Calculations on Al(CH3CH(CH2)CH3)2(iPr-amd) adsorbed on Al-terminated NiAl(100) (iPr-amd: N,N'-diisopropylacetamidinate) with rev-vdW-DF2 yield an adsorbate Al–N bond length of 2.11 Å.